monoclinic TaWMo3 (Cm) by PET-OMat-S (machine-learned potential) -> formation energy -0.07 eV per atom
orthorhombic Fe3Co2 (Fmmm) by PBEsol -> lattice constant a 2.784 Å, lattice constant b 3.947 Å, lattice constant c 19.77 Å, density 8.725 g/cm³, mean distance to the nearest neighbour 2.407 Å, shortest distance between two atoms 2.406 Å
GeSi3H, 2D slab, with Cl for the outermost H by PBE -> ionization potential 5.77 eV
Al3GaP4 (P63mc) by HSE06@PBE -> calculated band gap 2.19 eV
monoclinic PdTeSe (C2/m), (010) surface, 4.0 Å film by PET-OMat-S (machine-learned potential) -> surface energy 0.32 J/m²
gallium monotelluride, substitutional germanium on the gallium site (Ge_Ga) in a sheet, 1 in 18 by optB88-vdW -> work function 4.02 eV
triclinic PtPdSe2S2 (P-1), substitutional bromine on the selenium site (Br_Se) (next to 2 Pt and 1 Se), 25% Br by HSE03 -> calculated widest gap near the Fermi level 0.675 eV, calculated gap between filled and empty levels 0.675 eV, net spin moment of the cell 1 μB, largest spin moment on one atom 0.383 μB
rhombohedral SnHfGe2 (R3m), (11-20) surface, 8.7 Å film by r2SCAN (remark: doubtful: the cells may differ in a second way, such as a distortion that only some of them made, so their differences needn't come from the stated change) -> density of states within about 0.2 eV of the Fermi level 0.532 states/eV per atom
LuScGa2O6 (P-3m1) by PW91 -> hole mass (harmonic mean over directions) 1.169 m_e
rock-salt magnesium selenide (Fm-3m), (001) surface, 16.3 Å film by LDA -> calculated smallest direct gap 1.944 eV [lab value: bulk MgSe (zinc blende, F-43m): band gap 4.05 eV (300 K)]
trigonal LiSbTe2 (P-3m1) by PBE -> calculated band gap 0.59 eV
rhombohedral Bi (R-3m), neutral H interstitial, 32-atom cell by LDA -> density of states within about 0.4 eV of the Fermi level 0.258 states/eV per atom
monoclinic NbMoS4 (Cm), 2D slab, 1 layer by PBE -> electron affinity 5.91 eV
triclinic SnGeSi4 (P-1) by PET-OMat-S (machine-learned potential) -> formation energy 0.06 eV per atom
rhombohedral SrZrPd2Sb2 (R3m), neutral vacant zirconium site (Vac_Zr), 24-atom cell, from the pure elements by PBEsol -> formation energy 3.27 eV
cubic Cs2KGaCl6 (F-43m) by PBEsol (remark: doubtful: the cell and its end members may not have kept one structure) -> energy of mixing from Cs3GaCl6 and K3GaCl6 in the Fm-3m structure 33.10 meV/atom
HfTiO4 (P-421m), (100) surface, 9.3 Å film by LDA -> surface energy 1.31 J/m²
palladium, (111) surface, 13.4 Å film by PW91 -> density of states within about 0.2 eV of the Fermi level 2.157 states/eV per atom
B2 RuAl (Pm-3m), (110) surface, 4.2 Å film by WC (remark: doubtful) -> density of states within about 0.2 eV of the Fermi level 1.538 states/eV per atom
rhombohedral Ta2BP (R-3m), (11-20) surface, 6.7 Å film by r2SCAN+rVV10 -> work function 4.57 eV
monoclinic ordered HfS0.25Se1.5Te0.25 (Pm) by PBE+D3(BJ) -> lattice constant a 6.425 Å, lattice constant b 3.715 Å, lattice constant c 12.32 Å
hexagonal rubidium graphite (P6/mmm) by PET-MAD-S 1.6 (machine-learned potential) -> bulk modulus 85 GPa
rhombohedral ordered Al1.5Ga0.5O3 (R3) by PBEsol -> formation energy -2.80 eV per atom
orthorhombic Hf2TiCN2 (Imm2), (010) surface, 9.0 Å film by r2SCAN (remark: doubtful: it includes the strain energy of another functional's geometry) -> surface energy 1.65 J/m²
titanium(III) nitride, (001) surface, 12.7 Å film by PBE -> work function 2.93 eV [lab value: TiN (Fm-3m): work function 3.74 eV (approximate value)]
orthorhombic HfNbW2O8 (Pmmm) by PBEsol -> calculated band gap 0.00 eV
trigonal HfWC (P3m1) by PBEsol -> bulk modulus 251 GPa
rhombohedral BiSbI6 (R3), 2D slab, 1 layer by PBE+D3(BJ) -> cleavage energy 0.21 J/m²
Janus SnSSe (P3m1), 2D slab, 4 layers by MACE-MPA-0+D3(BJ) (machine-learned potential) -> cleavage energy 0.39 J/m²
orthorhombic GeSc2Se2Te2 (Imm2), (100) surface, 11.2 Å film by PBE (remark: doubtful: it includes the strain energy of another functional's geometry) -> surface energy 0.11 J/m²
trigonal ordered Hg0.5Zn0.5S (P3m1) by GLLB-SC -> calculated smallest direct gap 1.353 eV
tetragonal ordered Li0.8Na0.2F (I4/mmm), substitutional cadmium on the lithium site (Cd_Li) (site 1 of 2), 1 in 20 by PBE+D3(BJ) -> net spin moment of the cell 1 μB, largest spin moment on one atom 0.243 μB